According to DD-r2SCAN + one-dimensional multiphonon theory with HSE06 coupling, interstitial Hf in monoclinic HfO2 [P21/c] (net spin 0 μB at charge +4 and 1 μB at charge +3) (remark: an unsure charge correction; from an extrapolated curve; other routes probably dominate; such values missed their lab check badly, and real capture can be far faster) has a direct multiphonon capture cross-section at 300 K (electron capture at charge +4) of 1.4e-23 cm².